Si(NH₂)₂(OH)-NHSiH₃ + H2O reaction in aqueous solution (Si–N cleavage, silicon nitride cluster model), 6 additional explicit water molecules, pure water, associative mechanism / r2SCAN-D4/SMD//B3LYP-D4 (remark: this method missed its lab check) / G_rel of the 5th intermediate (adduct, T = 25 °C, referenced to separated reactants) -0.2 kJ mol⁻¹ / free energy of the product complex with respect to the isolated reactants at 25 °C -61.3 kJ mol⁻¹